{"formula": "the gas-phase dissociative electron attachment e⁻ + GeS → Ge⁻ + S", "xc": "B2GP-PLYP-D3(BJ)//ωB97X-D3(BJ)", "remark": "not checked against measurements", "thermochemical onset at 0 K [eV]": 4.45}
{"formula": "gas-phase dissociative electron attachment e⁻ + MeSO3H → CH2SO2OH⁻ + H", "case": "parent molecule: methanesulfonic acid", "xc": "PBE0-D3(BJ)//ωB97X-D3(BJ)", "remark": "not checked against measurements", "thermochemical onset at 0 K [eV]": 2.07}
{"formula": "the gas-phase dissociative electron attachment e⁻ + InCl2(dmp) → InCl2⁻ + dmp", "case": "dmp: 3-dimethylaminopropyl", "xc": "r²SCAN-D4//ωB97X-D3(BJ)", "remark": "not checked against measurements", "thermochemical onset at 0 K [eV]": 0.04}
{"formula": "gas-phase dissociative electron attachment e⁻ + BeMe2 → BeMe + CH3⁻", "xc": "r²SCAN-D4//ωB97X-D3(BJ)", "remark": "not checked against measurements", "thermochemical onset at 0 K [eV]": 3.81}
{"formula": "gas-phase dissociative electron attachment e⁻ + Rh(EtCp)(C2H4)2 → Rh(C2H4)2 + EtCp⁻", "xc": "ωB97M-V//ωB97X-D3(BJ)", "remark": "not checked against measurements", "thermochemical onset at 0 K [eV]": 1.68}
{"formula": "gas-phase ion-pair formation e⁻ + GeH2(NH2) → GeH2⁺ (as loosely held pieces) + NH2⁻ + e⁻", "xc": "PBE0-D3(BJ)//ωB97X-D3(BJ)", "remark": "not checked against measurements", "thermochemical onset at 0 K [eV]": 10.86}
{"formula": "the gas-phase ion-pair formation e⁻ + AlH3(PMe3) → AlH3⁻ + PMe3⁺ + e⁻", "xc": "B2GP-PLYP-D3(BJ)//ωB97X-D3(BJ)", "remark": "not checked against measurements", "thermochemical onset at 0 K [eV]": 8.54}
{"formula": "gas-phase ion-pair formation e⁻ + SiHEt → SiEt⁺ + H⁻ + e⁻", "xc": "r²SCAN-D4//ωB97X-D3(BJ)", "remark": "not checked against measurements", "thermochemical onset at 0 K [eV]": 9.30}
{"formula": "dissociative electron capture by SrBr to give Sr + Br⁻ in the gas phase", "xc": "B2GP-PLYP-D3(BJ)//ωB97X-D3(BJ)", "remark": "not checked against measurements", "thermochemical onset at 0 K [eV]": 0.50}
{"formula": "dissociation of an isolated ReOF₃ molecule into ReOF₂ and F⁻ upon capture of a free electron", "xc": "CCSD(T)//ωB97X-D3(BJ)", "remark": "not checked against measurements", "thermochemical onset at 0 K [eV]": 0.64}
{"formula": "gas-phase dissociative ionization e⁻ + SbMe2(SMe) → SbMe(SMe)⁺ + CH3 + 2 e⁻", "xc": "r²SCAN-D4//ωB97X-D3(BJ)", "remark": "not checked against measurements", "thermochemical onset at 0 K [eV]": 9.19}
{"formula": "SiH₃⁺ + In(SiH₃)₂ + 2e⁻ fragmentation channel of gas-phase In(SiH₃)₃ under electron impact", "xc": "CCSD(T)//ωB97X-D3(BJ)", "remark": "not checked against measurements", "thermochemical onset at 0 K [eV]": 10.69}